First-principles data

At the r²SCAN+rVV10//rev-vdW-DF2 level, the reaction Ru(MeCp)2* → Ru(MeCp)* + (MeCp)* on Ru(0001) precovered with 7.5 O per nm² (simulation cell of 1.59 nm² in the surface plane) (remark: the same calculation in rev-vdW-DF2 missed its lab check on clean surfaces' barriers; DFT didn't follow the whole path) shows a transition-state energy relative to the adsorbed reactant of 1.96 eV and a transition-state energy relative to the gas-phase reactant of 0.30 eV.
At the optB88-vdW//rev-vdW-DF2 level, the reaction cyclo[C(CH3)(CHC(CH3)(O))OSi]* → SiC(CH3)(CHC(CH3)(O))(O)* on Rh(100) (remark: the same calculation in rev-vdW-DF2 missed its lab check; further bonds break past the saddle) shows a transition-state energy relative to the adsorbed reactant of 2.16 eV.
According to rev-vdW-DF2, the reaction IrO2* → IrO* + O* on Ir(100) (remark: this method missed its lab check) has a transition-state energy relative to the adsorbed reactant of 0.38 eV.
According to optB88-vdW//rev-vdW-DF2, the reaction N2H4* → NH2NH* + H* on Mo(110) precovered with 1.8 CH2CHCHCH2 per nm² (1.12 nm² cell) (remark: the same calculation in rev-vdW-DF2 missed its lab check on clean surfaces' barriers; the layer has a lower arrangement that the search missed) has a transition-state energy relative to the adsorbed reactant of 0.52 eV, a transition-state energy relative to the separately adsorbed products of 1.85 eV and a transition-state energy relative to that on the clean surface, both referenced to the gas phase of 0.23 eV.